gaseous CBr3, name: tribromomethyl radical by ωB97M-V//ωB97X-D3(BJ) => Br 4p share of the extra electron's orbital in the relaxed anion 42 %, C 2p share of the extra electron's orbital in the relaxed anion 35 %, C 2s share of the extra electron's orbital in the relaxed anion 20 %, root-mean-square radius of the extra electron's orbital in the relaxed anion 1.9 Å